formula	case	functional	remark	electron-impact ionization rate constant (Maxwellian EEDF, T$_e$ = 2 eV) [m³/s]	electron-impact ionization rate constant (Maxwellian EEDF, T$_e$ = 3 eV) [m³/s]	electron-impact ionization rate constant (Maxwellian EEDF, T$_e$ = 5 eV) [m³/s]	electron-impact ionization rate constant (Maxwellian EEDF, T$_e$ = 10 eV) [m³/s]
gaseous WCl5(NCMe)	name: (acetonitrile)pentachlorotungsten	binary-encounter-Bethe (BEB) theory on G0W0 levels//ωB97X-D3(BJ)	not checked against measurements	8.5e-16	6.9e-15	4.4e-14	2.2e-13